Simulation summary

| crystal | system | functional | remark | loss of lattice thermal conductivity (LTC) at 300 K [%] | additional thermal resistivity at 300 K [m K/kW] |
|---|---|---|---|---|---|
| corundum-type gallium(III) oxide | Cr-on-Ga substitution (Cr_Ga), neutral, 3 unpaired electrons, 1e20 defects/cm³, averaged over directions | HSE06 (partly with r2SCAN force constants) + T-matrix and Boltzmann transport | the same calculation in r2SCAN missed its lab check; leaves out scattering by the defect's spin or reorientation | 1.9 | 1.3 |